Within r2SCAN+SOC, the (11-20) surface of ScAgGe in P-6m2 (8.6 Å film) is found to have a work function of 4.15 eV. Within HSE06, a (1 0 0)-oriented surface of FeNb2 in I4/mmm (film 7.8 angstroms in thickness) is found to have a work function of 3.83 eV. Within PBEsol, the (100) surface of Ni6SnTe2 in I4mm (3.7 Å film) is found to have a work function of 4.54 eV. Within HSE06, the (101) surface of Zr4NbGa3 in I4/mcm (7.0 Å film) is found to have a work function of 3.72 eV. Within r2SCAN+rVV10, a (1 0 0)-oriented surface of RhRu5 in C2/m (film 12.3 angstroms in thickness) is found to have a work function of 5.18 eV. A (0 0 1)-oriented surface of Sn4Zn in Ccce (film 9.8 angstroms in thickness) was studied in HSE06, where its work function equals 4.26 eV. Within HSE06, a (1 1 0)-oriented surface of AuCuPt4 in P4/mmm (film 7.8 angstroms in thickness) is found to have a work function of 5.53 eV. A (0 0 1)-oriented surface of GeTi2 in I4/mmm (film 14.3 angstroms in thickness) was studied in LDA, where its work function equals 3.92 eV. Within PBEsol, a (0 0 1)-oriented surface of Pt2Ta in Pnma (film 4.3 angstroms in thickness) is found to have a work function of 4.35 eV. Within r²SCAN, a (0 1 0)-oriented surface of AsAuTe in Cm (film 4.0 angstroms in thickness) is found to have a work function of 3.96 eV. Within r2SCAN+SOC, a (0 0 1)-oriented surface of Hf4N4Ta in I4/m (film 9.1 angstroms in thickness) is found to have a work function of 2.97 eV. A (1 0 0)-oriented surface of AlNiRhY2 in Imm2 (film 8.2 angstroms in thickness) was studied in r2SCAN+rVV10, where its work function equals 3.57 eV. A (1 0 0)-oriented surface of MgPd5Zn2 in I4/mmm (film 6.1 angstroms in thickness) was studied in BEEF-vdW, where its work function equals 4.81 eV. A (0 0 1)-oriented surface of BaBiY in I4/mmm (film 9.1 angstroms in thickness) was studied in PBEsol, where its work function equals 1.89 eV. Within r²SCAN, a (1 0 0)-oriented surface of Au2GaLa2 in P4/mbm (film 7.9 angstroms in thickness) is found to have a work function of 3.13 eV. A thin film exposing the (100) face of GaMg2PtSr (~9 Å thick, outermost Ga replaced by Al) was studied in HSE06, where its work function equals 3.36 eV. A thin film exposing the (110) face of Au4MnY (~8 Å thick, outermost Au replaced by Cu) was studied in r²SCAN, where its work function equals 3.80 eV. Within N12, the (110) surface of Ca4AgCuN2 in Amm2 (7.1 Å film) is found to have a work function of 3.13 eV. Within HISS, a (1 0 0)-oriented surface of B2La2N3Ni2Y in I4/mmm (film 5.5 angstroms in thickness) is found to have a work function of 2.62 eV. Within PBEsol, a (0 1 0)-oriented surface of HfMn6Ta5 in Cmmm (film 12.9 angstroms in thickness) is found to have a work function of 4.82 eV. A (11-20)-oriented surface of Au4BaSr in P6/mmm (film 4.8 angstroms in thickness) was studied in PBEsol+D3(BJ) (remark: doubtful), where its work function equals 4.26 eV. A (1 1 0)-oriented surface of MnTiW2 in F-43m (film 10.8 angstroms in thickness) was studied in r²SCAN (remark: doubtful), where its work function equals 4.74 eV. The (11-20) surface of Mo2Ru3Ni in P3m1 (4.1 Å film) was studied in PBEsol, where its work function equals 4.34 eV. A thin film exposing the (10-10) face of NiZn3Zr2 (film thickness ~9 Å, plane indexed on the ordered lattice, Ag replacing the outermost Zn atoms) was studied in HSE06 (remark: doubtful), where its work function equals 3.68 eV.